First-principles data

[PBEsol ΔSCF on r²SCAN geometries] ZnGaInO4 [P2/m, no. 10], Li substitutional on Zn adjacent to an interstitial H atom (Li_Zn–H_i), Ga and Zn ordered in rows, charge 0, atom: O with 2 Ga at 1.87 Å, 1 Li at 1.90 Å and 1 Zn at 2.29 Å, 1.9 Å from the defect (remark: such values missed their lab check): O 1s XPS chemical shift vs. the equivalent site in the defect-free crystal = -0.45 eV, O 1s binding energy minus its site-averaged value in the defect-free lattice = -0.18 eV